We ran ωB97M-V//r2SCAN+rVV10 on tetrakis(dimethylamido)hafnium adsorbed on a full inhibitor layer of aniline (bound by aniline + OH* → C6H6N* + H2O; 3.9 per nm²), less one molecule per cell, on a-Ta2O5 (4.7 OH/nm²) (slab cell with a surface area of 1.27 nm²) (remark: not checked against measurements; one patch of a glass that a learned potential made; the slab has a lower form) and found that its adsorption energy of the intact molecule, negative when bound is -0.88 eV.
When HfO2:(La,F) in the polar Pca2₁ phase, 6.25% cation-site La and 3.12% anion-site F (fully relaxed Hf30La2O62F2 supercell, one special quasi-random structure) is calculated with r2SCAN (remark: not checked against measurements), the unit-cell parameter a is 5.290 Å, the unit-cell parameter b is 5.074 Å and the lattice constant c is 5.108 Å.
When a Li interstitial in cubic indium oxide (+1 charge state, excluding phonon scattering by free carriers) is calculated with r2SCAN + T-matrix and Boltzmann transport (remark: this method missed its lab check on dopants that give free carriers; the defect's scattering is probably a little low), the critical defect concentration for a 10% drop in κL at room temperature is 1.8e+20 cm⁻³.
We ran r2SCAN+rVV10 on ZnEt2 adsorbed on a free monolayer of h-BN (intact molecule, surface coverage 0.74 nm^-2) and found that its slab deformation energy is 0.00 eV, its distortion energy of the adsorbate, E_dist,ads is 0.01 eV, its adsorbate-slab interaction energy, excluding deformation energies is -0.49 eV and its change in nonlocal dispersion energy on adsorption is -0.30 eV.
We ran r2SCAN+rVV10 on the reaction S(g) → S(surface) on S-adsorbed Mo(110) (θ = 1.2 S/nm², initially adsorbate-free surface) (A = 0.84 nm² per surface cell) (remark: this method missed its lab check) and found that its average reaction energy from zero to this coverage is -6.41 eV.
When a recoiling Ge atom in Ge (Fd-3m) (bonded to 4 Ge, 144-atom cell at 0 K, kicked along [0.69 1 -0.38], 54° from pointing at a bonded neighbour, on a line that passes 1.3 Å from the Ge atom 4.5 Å ahead) is calculated with r2SCAN molecular dynamics (remark: not checked against measurements; may depend on the cell's size, as an interstitial ended nearer an image of its vacancy), the Ed (any lasting lattice damage) is 26.0 eV and the displacement threshold Td for generating any Frenkel pair is 26.0 eV.
When AlCl3 adsorbed on fluorinated hexagonal La2O3(0001), with 15.0 F per nm² (intact molecule, surface coverage 0.83 nm^-2) is calculated with r2SCAN+rVV10 (remark: one of several forms of this termination; the surface is metastable, as it has a lower form; a bond of the surface opens), the slab deformation energy is 2.68 eV, the distortion energy of the adsorbate, E_dist,ads is 2.76 eV, the adsorbate-slab interaction energy, excluding deformation energies is -8.03 eV, the change in nonlocal dispersion energy on adsorption is -0.39 eV, the ΔE_ZPE on adsorption is 0.04 eV and the highest-frequency harmonic mode of the adsorbate is 538 cm^-1.
When YNi12B6 (R-3m) (r2SCAN structure) is calculated with r2SCAN + Boltzmann transport with a constant mean free path (remark: not checked against measurements), the transverse Lorentz-force magnetoresistance Δρ/ρ (mean over three axes, B × MFP = 100 T nm) is 2.4 %, the transverse Lorentz-force magnetoresistance Δρ/ρ (mean over three axes, B × MFP = 1000 T nm) is 52 %, the three-axis-averaged longitudinal orbital magnetoresistance at Bλ = 100 T·nm is 1.1 % and the three-axis-averaged longitudinal orbital magnetoresistance at Bλ = 1000 T·nm is 22 %.
When Sn incorporated on the Zr sublattice in m-zirconia (neutral charge state) is calculated with r2SCAN, the distance between Sn and its nearest O neighbour is 2.04 Å, the Sn–O stretching force constant for the nearest O atom is 8.5 eV/Å², the Sn–O distance to the 2nd nearest O atom is 2.06 Å, the radial Sn–O force constant kr (2nd closest neighbouring O atom) is 7.4 eV/Å², the 3rd shortest Sn–O interatomic distance is 2.11 Å and the Sn–O bond-stretching force constant k (3rd closest O atom) is 5.1 eV/Å².
When an O atom (bonded to 1 In, 1 Ga and 2 Zn; 3.25 Å from the defect) at an O vacancy (charge 0; the missing O was bonded to 2 Ga and 2 Zn; nearest metals Ga at 1.5 Å, Zn at 1.8 Å, Zn at 1.9 Å, Ga at 2.4 Å and Zn at 3.5 Å) in a-InGaZnO4 (cooling rate 3 K/ps) is calculated with HSE06 on r2SCAN geometries (remark: such values missed their lab check; a learned potential made the glass), the ¹⁷O C_Q is -2.49 MHz.
When a wurtzite AlN (0001) film sandwiched between short-circuited RuO2-terminated SrRuO3(001) electrodes (8 cation planes thick, cubic perovskite SrRuO3 strained to fit the film, single domain, planes counted from the interface that the polarization points away from) is calculated with r2SCAN+rVV10 (remark: not checked against measurements; an electrode reconstructed; an interface reacted), the local density of states at the Fermi energy in cation plane 7 is 0.0012 per eV per cation and the local density of states at the Fermi energy in cation plane 8 is 0.0033 per eV per cation.
When O at the coincidence interface of Cu(111) with Ti(0001) (one solute atom per 0.66 nm², matched at 4:3 surface cells, rotated by 30°, Ti strained by -0.6% and -0.6%) is calculated with RPBE (remark: the same calculation in r2SCAN missed its lab check; an idealized interface, with no sites tried inside the Ti; the conductor would break within itself first), the Rice-Wang strengthening energy per solute atom (positive = strengthening, negative = embrittling), solute remaining on the Ti surface is -1.45 eV.
When the Σ11 (113)[1-10] symmetric tilt grain boundary in rock-salt MgO is calculated with r2SCAN, the largest interstitial void radius, measured to the nearest nucleus is 2.34 Å.
We ran r2SCAN on Ti on the Ni site at the (011) twin boundary in MnP-type NiSi (solute coverage of one atom per 0.66 nm²) (remark: not checked against measurements) and found that its change in Griffith work of interfacial separation per solute atom (Rice-Wang, negative if embrittling), solute at the energetically preferred site on either fracture surface is -0.68 eV, its change in work of separation per unit area (solute at its most stable site on either fracture surface) is -0.16 J m-2 and its surface segregation energy from a substitutional site in bulk NiSi, solute at its most stable site on either fracture surface (negative if bound) is -1.05 eV.
We ran LAK on r2SCAN geometries on GaN (space group P6_3mc) doped with 6.1×10²⁰ cm⁻³ of Be replacing 1.39% of the Ga atoms (periodic neutral impurities, r2SCAN lattice of the undoped host, spin-orbit coupling neglected) (remark: the same calculation in HSE06 missed its lab check) and found that its optical bandgap increase with EF lowered rigidly in the undoped host bands to give the same hole count is 0.170 eV, its plasma effective mass of holes (undoped host, rigid bands, same carrier density) is 1.49 m₀ and its unscreened Drude plasma frequency of the pure host with equivalent rigid-band hole doping is 0.751 eV.
We ran r2SCAN on a Zn atom (bonded to 4 O; 3.92 Å from the defect) at interstitial H (charge -1; as H on metal; nearest metals In at 1.8 Å, In at 2.0 Å, Zn at 3.0 Å, Zn at 3.0 Å and Zn at 3.2 Å) in amorphous mixed oxide of indium, gallium and zinc in the atomic proportions 1:1:4 (remark: not checked against measurements; a learned potential made the glass; usually not the lowest form at this charge; includes a lasting rearrangement of the glass; without the cell's charged background, about 0.2 eV higher per unit of positive charge; with the core hole its sign may differ) and found that its initial-state ΔBE(Zn 1s) vs. the Zn mean in the defect-free film is 0.03 eV and its initial-state Zn 1s core-level binding energy shift relative to the same atom in the defect-free structure is -0.33 eV.